r²SCAN predicts that ZnInSn [P-1] has a nearest neighbours (Zn–Zn) of 2.61 Å, a nearest neighbours (Zn–Sn) of 2.81 Å and a nearest neighbours (Zn–In) of 2.90 Å.
r²SCAN predicts that tetragonal URu₂Rh [P4/mmm, #123] has a colour CIELAB (L*) of 83, a colour CIELAB (a*) of 4, a colour CIELAB (b*) of -1 and a colour CIELAB (C*) of 4.
r²SCAN predicts that ordered BaMg$_2$In$_{1.5}$Al$_{0.5}$ [P$\bar{4}$m2] has an absorption of a small sphere in water (400 to 700 nm) of 17 μm²/μm³ and an absorption of a small sphere in water (700 to 1350 nm) of 8.6 μm²/μm³.
r2SCAN+U+rVV10 shifted to the HSE06 gap predicts that TlPbTiBr$_6$ [P1] has a refractive index at 589 nm (at 14° from a) of 2.19, a refractive index at 589 nm (at 45° from c) of 2.28 and a refractive index at 589 nm (at 20° from b) of 2.33.
r2SCAN+rVV10 predicts that K4Y3PuSe8 [R-3m] has a mean electron mass of 9.20 electron masses.
r²SCAN predicts that Fe2P [P-62m] has an electrons per atom (filled shells, Fe 3d) of 6.9, a band centre from the Fermi level (filled shells, Fe 3d) of -2.54 eV, an electrons per atom (filled shells, P 3p) of 3.8 and a band centre from the Fermi level (filled shells, P 3p) of -5.77 eV.
r²SCAN predicts that YFeGa [C2/m] has a resistivity times mean free path along worst axis of 26.5 ×10⁻¹⁶ Ω m² and a spin polarisation of current of 35 %.
r²SCAN predicts that Ca$_3$Mg$_2$Ni$_7$ [R$\bar{3}$m] has an energy of formation of -0.07 eV per atom.
r2SCAN+rVV10 predicts that PbLa$_2$Br$_2$ [R$\bar{3}$m] has a band centre from the valence band top (filled shells, La 4f) of -1.49 eV, an electrons per atom (filled shells, Br 4p) of 5.3 and a band centre from the valence band top (filled shells, Br 4p) of -4.50 eV.
r²SCAN predicts that Ni14CuIn [Amm2] has a net moment of 0.56 μB per atom.
r2SCAN+U predicts that CsNpO$_2$(CO$_3$) [P6$_3$/mmc] has an electrons per atom (filled shells, C 2p) of 1.4, a band centre from the valence band top (filled shells, C 2p) of -7.30 eV, an electrons per atom (filled shells, O 2p) of 4.6 and a band centre from the valence band top (filled shells, O 2p) of -3.89 eV.
r²SCAN gives ScPdZnIn [F-43m] a colour CIELAB (L*) of 75, a colour CIELAB (a*) of 5, a colour CIELAB (b*) of 14 and a colour CIELAB (C*) of 15.